Ca$_2$AsPS$_6$ [R3], +1% biaxial strain in the (0001) plane, other dimensions held
functional: HSE06+D3
lowest zone-center optical phonon frequency (negative if imaginary): 34.86 cm-1

LiSrAs [P4/nmm]
functional: PET-OMat-S (machine-learned potential)
lowest zone-center optical phonon frequency (negative if imaginary): 89.56 cm-1
directionally averaged lattice thermal conductivity κ$_L$ at 300 K: 4.542 W/m·K
κ$_L$ (⊥ c, 300 K): 5.193 W/m·K
c-axis lattice thermal conductivity at 300 K: 3.241 W/m·K
mean phonon thermal conductivity κ$_{ph}$ at 300 K, excluding phonon-isotope scattering: 4.661 W/m·K

PbCa$_3$S$_4$ [P4/mmm]
functional: r2SCAN
lowest zone-center optical phonon frequency (negative if imaginary): 54.58 cm-1
direction-averaged optical dielectric constant: 6.596
long-wavelength refractive index n$_∞$ averaged over polarisation directions: 2.568

Ba2Al3Sn [Pmm2]
functional: PET-OMat-S (machine-learned potential)
lowest zone-center optical phonon frequency (negative if imaginary): 62.89 cm-1

zinc fluorozirconate [R$\bar{3}$]
functional: r2SCAN
lowest zone-center optical phonon frequency (negative if imaginary): 81.44 cm-1
direction-averaged optical dielectric constant: 2.220
long-wavelength refractive index n$_∞$ averaged over polarisation directions: 1.490
n$_e$ − n$_o$: 0.008

Al6NP5 [Pmm2]
functional: r2SCAN
lowest zone-center optical phonon frequency (negative if imaginary): 102.2 cm-1
directionally averaged lattice thermal conductivity κ$_L$ at 300 K: 23.08 W/m·K
mean phonon thermal conductivity κ$_{ph}$ at 300 K, excluding phonon-isotope scattering: 23.08 W/m·K

ZnGa$_6$La [P4/mmm]
functional: HSE06
lowest zone-center optical phonon frequency (negative if imaginary): 44.02 cm-1

AuS$_2$Cl [C222$_1$]
functional: r²SCAN+D4
lowest zone-center optical phonon frequency (negative if imaginary): 46.90 cm-1

CrZnF$_6$ [R$\bar{3}$]
functional: PBEsol
lowest zone-center optical phonon frequency (negative if imaginary): 109.5 cm-1

CsIF [I4/mmm]
functional: SG4
lowest zone-center optical phonon frequency (negative if imaginary): 33.22 cm-1

VHf$_2$Se$_4$Te$_2$ [P3m1]
functional: rVV10
lowest zone-center optical phonon frequency (negative if imaginary): 18.02 cm-1

In$_2$Cu$_3$ [P$\bar{3}$m1]
functional: PBEsol
lowest zone-center optical phonon frequency (negative if imaginary): 82.74 cm-1
phonon-limited basal-plane resistivity at 300 K: 6.173 μΩ-cm
phonon resistivity ρ$_{ph}$ parallel to c at T = 300 K: 7.552 μΩ-cm
total EPC strength λ: 0.277
electron mean free path at 300 K: 18.64 nm